First-principles data

[rev-vdW-DF2] reaction acac* → CH3C(O)CHC(CH2)O* + H* on Co/Si-terminated CoSi(100), acac: acetylacetonate (remark: this method missed its lab check): barrier height from the adsorbed reactant to the transition state = 0.68 eV
[optB88-vdW//rev-vdW-DF2] dissociation of SiIOCH(CH2N(CH3)2)(CH3)* into SiOCH(CH2N(CH3)2)(CH3)* and I* on Ni/Si-terminated NiSi(111) (remark: the same calculation in rev-vdW-DF2 missed its lab check): barrier height from the adsorbed reactant to the transition state = 0.04 eV
[rev-vdW-DF2] the reaction cyclo[C(C(C)(CH3))CHCHC(CO)CHCH]* → cyclo[C(C(C)(CH3))CHCHC(C)CHCH]* + O* on Ru(10-11) (remark: this method missed its lab check): barrier height from the adsorbed reactant to the transition state = 1.04 eV
[RPBE//rev-vdW-DF2] SiHI(ads) → SiH(ads) + I(ads) on Si-terminated tetragonal MoSi2(112) (remark: the surface itself rearranges): barrier height from the adsorbed reactant to the transition state = 0.17 eV
[r2SCAN+rVV10//rev-vdW-DF2] the reaction SiHN(CH3)2* → N(CH3)2* + SiH* on Si-terminated tetragonal WSi2(112) (remark: the same calculation in rev-vdW-DF2 missed its lab check; the surface itself rearranges): barrier height from the adsorbed reactant to the transition state = 0.11 eV
[optB88-vdW//rev-vdW-DF2] reaction AlH3(N(CH3)3)* → AlH2(N(CH3)3)* + H* on Ir(111) precovered with 11.6 F per nm², 1.03 nm² cell (remark: the same calculation in rev-vdW-DF2 missed its lab check on clean surfaces' barriers; it may split as it lands; the saddle has no imaginary mode on a rigid slab): barrier height from the adsorbed reactant to the transition state = 0.15 eV
[r2SCAN+rVV10//rev-vdW-DF2] dissociation of adsorbed HCOOH into adsorbed HCOO and H on W(110) (remark: the same calculation in rev-vdW-DF2 missed its lab check): barrier height from the adsorbed reactant to the transition state = 0.67 eV, saddle-point energy with respect to the gaseous reactant = -1.44 eV
[optB88-vdW//rev-vdW-DF2] scission of AlFI3* into AlI3* and F* on γ-TiAl(110) terminated by Al (remark: the same calculation in rev-vdW-DF2 missed its lab check; the path may rise further; only an estimate, as no saddle converged; a reactant or product has no intact minimum; further bonds break past the saddle): barrier height from the adsorbed reactant to the transition state = 0.90 eV